Simulation summary

amorphous InGaZnO4 quenched at 270 K/ps, Ga atom (bonded to 4 O; 3.94 Å from the defect) at interstitial H (charge -1; as H on metal; nearest metals In at 1.8 Å, Zn at 2.0 Å, Zn at 2.5 Å, Ga at 3.2 Å and Zn at 3.2 Å); LAK on r2SCAN geometries (remark: such values missed their lab check; a learned potential made the glass; usually not the lowest form at this charge; includes a lasting rearrangement of the glass); ⁷¹Ga quadrupolar coupling constant C_Q: 18.5 MHz